Calculated properties

Task: estimate the HSE06 result for the (11-20) surface of Zr4Sb2AsP (space group P-3m1) (3.8 Å film).
Answer: density of states within about 0.2 eV of the Fermi level 0.381 states/eV per atom

Q: What does WC give for Au7CuAl2 (space group I4/mmm)?
A: The density of states within about 0.2 eV of the Fermi level is 0.294 states/eV per atom.

Q: What does HSE12s give for hexagonal Hf4AuZnC2 (space group P-6m2)?
A: The density of states within about 0.2 eV of the Fermi level is 0.430 states/eV per atom.

Task: estimate the vdW-DF-cx result for a (0001)-oriented surface of hexagonal Au3Cu3Ga (space group P63/m) (film thickness 11.2 Å).
Answer: density of states within about 0.2 eV of the Fermi level 0.324 states/eV per atom

Q: What does LDA give for rhombohedral Ni2CuSn4 (space group R-3m)?
A: The density of states within about 0.2 eV of the Fermi level is 0.345 states/eV per atom.

Task: estimate the r2SCAN result for the (110) surface of LaCoPdP2 (space group P4/nmm) (6.2 Å film).
Answer: density of states within about 0.2 eV of the Fermi level 0.646 states/eV per atom

Task: estimate the BEEF-vdW result for rhombohedral Sc4RuZnGa2 (space group R-3m).
Answer: density of states within about 0.2 eV of the Fermi level 0.501 states/eV per atom

Q: What does BEEF-vdW give for a (110)-oriented surface of monoclinic Zr3Co2Ga4 (space group C2/m) (film thickness 14.9 Å)?
A: The density of states within about 0.2 eV of the Fermi level is 0.696 states/eV per atom.

Task: estimate the SCAN+rVV10 result for a (110)-oriented surface of rutile MoO2 (film thickness 10.4 Å).
Answer: density of states within about 0.2 eV of the Fermi level 0.386 states/eV per atom

Task: estimate the r2SCAN result for the (010) surface of La2NiAgZn (space group P21/m) (4.5 Å film).
Answer: density of states within about 0.2 eV of the Fermi level 0.810 states/eV per atom

Task: estimate the BEEF-vdW result for a (110)-oriented surface of monoclinic Ge4C (space group C2/m) (film thickness 7.2 Å).
Answer: density of states within about 0.2 eV of the Fermi level 0.202 states/eV per atom

Q: What does HSE06 give for the (101) surface of Sc2Ge (space group P4/nmm) (10.6 Å film)?
A: The density of states within about 0.2 eV of the Fermi level is 0.680 states/eV per atom.